DFT results

Tricarbonyl(trimethylenemethane)ruthenium adsorbed on a full inhibitor layer of benzotriazole (bound by benzotriazole → C6H4N3* + ½ H2; 4.7 per nm²), less one molecule per cell, on Cu (111), bare (surface cell area 1.48 nm²) was studied in r2SCAN+rVV10, where its shortest O–H distance between the molecule and an inhibitor (O in the molecule, H in the inhibitor) equals 2.63 Å, its Ru height of the precursor above the pristine layer's top heavy atom equals 2.3 Å and its net Bader charge on the adsorbed molecule equals -0.03 e.